First-principles data

PBE gives t-ZrO$_{2}$ (100) (thickness t = 5.4 Å) an electron affinity of 2.31 eV. Measurements on ZrO2 (phase not stated) find an electron affinity of 2.4 eV.
PET-OMat-S (machine-learned potential) gives the (101) surface of Zr2Ni (space group I4/mcm) (10.0 Å film) a surface energy of 1.63 J/m2.
PBE+D3(BJ) gives a sheet of In2TeSe (space group R3m) (3 layers) a mean distance to the nearest neighbour of 2.747 Å, a height between the outermost atoms of 22.45 Å and a mean spacing of the layers of 8.491 Å.
PBEsol predicts that the (110) surface of TaAs2 (space group C2/m) (9.3 Å film) has a mean distance to the nearest neighbour of 2.592 Å, a distance between the film's outermost nuclei of 8.532 Å and a shortest distance between two atoms of 2.433 Å.
MACE-MPA-0 (machine-learned potential) gives Al3 In1 N4 (space group Pm-3m) an energy of mixing from AlN and InN in the Fm-3m structure of 249.5 meV/atom.
r²SCAN+rVV10 predicts that As1 Ga1 In1 N1 (space group P3m1) (remark: doubtful: it includes the strain energy of another functional's geometry) has an energy of formation of -0.24 eV/atom.
PBE gives the (110) surface of Pb2Sn4Se3Te3 (space group P2/m) (7.6 Å film) an ionization energy of 4.87 eV.
PBEsol predicts that Al1 As3 B1 In1 (space group Imm2) has a lattice constant a of 3.820 Å, a lattice constant b of 3.846 Å and a lattice constant c of 17.19 Å.